{"compound": "Al2La", "space_group": "Fd-3m", "system": "one excess La atom, having replaced one Al by kick-out, that Al pushed off its site", "method": "RPBE + dilute-defect thermodynamics", "remark": "not checked against measurements", "low-temperature effective formation energy at exact stoichiometry [eV]": 4.06}